Simulation summary

GAM run on ordered GaP0.375As0.625 (space group R3m), neutral As monovacancy (V(As)) (site 3 of 5), 48-atom simulation cell (remark: doubtful) finished: total magnetization of the cell = 0.378 μB, maximum local spin moment = 0.041 μB
HSE06 run on AlInAsSb (space group R3m), Sn on the Sb site (Sn(Sb)) (next to 1 Al and 3 In), sublattice concentration 1/8 (remark: doubtful) finished: total magnetization of the cell = 0.000 μB, maximum local spin moment = 0.000 μB
HSEsol run on zirconium nickel sulfide ZrNi3S3 (space group R-3), Pd on the Ni site (Pd(Ni)), sublattice concentration 1/12 (remark: doubtful: the cells may be in different spin or electronic states, so their differences needn't come from the stated change) finished: total magnetization of the cell = 8 μB, maximum local spin moment = 0.885 μB
LDA run on tetragonal rutile SnO2, Cd on the Sn site (Cd(Sn)), sublattice concentration 1/8 (remark: doubtful: the moment doesn't fit the electron count, so bands are partly filled on this k-mesh) finished: total magnetization of the cell = 1.267 μB, maximum local spin moment = 0.127 μB
TM run on calcium uranium oxide Ca3UO6 (space group R-3), neutral H interstitial (H(i)), 40-atom simulation cell finished: total magnetization of the cell = 1 μB, maximum local spin moment = 0.610 μB
r2SCAN+rVV10 run on rubidium silver telluride RbAg3Te2 (space group P-3m1), neutral Ag monovacancy (V(Ag)), 36-atom simulation cell finished: total magnetization of the cell = 1 μB, maximum local spin moment = 0.273 μB
TM run on TlHgAsS3 (space group Cmce), Au substituting for Hg, 1 in 4 (remark: doubtful) finished: total magnetization of the cell = 0.110 μB, maximum local spin moment = 0.031 μB
HSE06 run on calcium platinum nickel nitride Ca2PtNiN (space group P4/mmm), neutral Ni monovacancy (V(Ni)), 30-atom simulation cell (remark: doubtful) finished: total magnetization of the cell = 1.996 μB, maximum local spin moment = 1.042 μB